First-principles data

Q: What does r²SCAN give for PtMnSe2S2 (space group P2/m) (remark: not the ground state)?
A: The largest local magnetic moment (spin contribution) is 3.287 μ_B.

Task: estimate the LDA result for CuMnBiSe3 (space group P21/m) (remark: not the ground state).
Answer: largest local magnetic moment (spin contribution) 4.073 μ_B

Q: What does TM give for ZrVO4 (space group C2/m)?
A: The largest local magnetic moment (spin contribution) is 0.952 μ_B.

Q: What does HLE17 give for V2CaO5 (space group Pmmn) (remark: not the ground state)?
A: The largest local magnetic moment (spin contribution) is 1.090 μ_B.

Q: What does r²SCAN give for TlMoOI4 (space group P1) (remark: not the ground state)?
A: The largest local magnetic moment (spin contribution) is 0.473 μ_B.

Q: What does HSE12s give for the (110) facet of FeLiCs2Cl6 (space group Fm-3m) (7.1 Å film) (remark: not the ground state)?
A: The largest local magnetic moment (spin contribution) is 4.212 μ_B.

Task: estimate the PBEsol result for Sn_{V} in palmierite-type V2Sr3O8 (12.5% Sn) (remark: doubtful: the cell's symmetry or starting geometry may have kept it from a lower structure).
Answer: largest local magnetic moment (spin contribution) 0.256 μ_B

Task: estimate the PBEsol result for neutral Cu_{In} in InCu2ScO4 (space group R-3m) (32-atom cell).
Answer: largest local magnetic moment (spin contribution) 0.730 μ_B

Experimentally, MnCO3 (calcite, R-3c) has an ordered moment of 5 μB (for Mn).
Task: estimate the r²SCAN result for MnCO3 (space group P2/c) (remark: not the ground state).
Answer: largest local magnetic moment (spin contribution) 4.419 μ_B

Task: estimate the SOGGA result for the (100) facet of AlFeLa2O6 (space group I4/m) (5.4 Å film) (remark: not the ground state).
Answer: largest local magnetic moment (spin contribution) 3.838 μ_B

Q: What does N12 give for NbFeBa2O6 (space group Fm-3m) (remark: not the ground state)?
A: The largest local magnetic moment (spin contribution) is 3.865 μ_B.

Task: estimate the LDA result for IrCs4S3O (space group P1) (remark: not the ground state; doubtful: the smearing may have much effect on the result).
Answer: largest local magnetic moment (spin contribution) 1.017 μ_B

Task: estimate the HISS result for a neutral Cr vacancy in CoCrFeO4 (space group Imma) (28-atom cell) (remark: not the ground state).
Answer: largest local magnetic moment (spin contribution) 4.076 μ_B

Task: estimate the PBE0 result for Ga_{Cd} (site 1 of 2) in ordered Mg0.25Cd0.75Te (space group I-42m) (1 in 12).
Answer: largest local magnetic moment (spin contribution) 0.216 μ_B

Q: What does PBEsol give for Au_{Cu} in kaliochalcite (KH3Cu2S2O10) (1 in 4)?
A: The largest local magnetic moment (spin contribution) is 0.515 μ_B.

Task: estimate the r²SCAN result for RuLi3O4 (space group P2/c).
Answer: largest local magnetic moment (spin contribution) 1.634 μ_B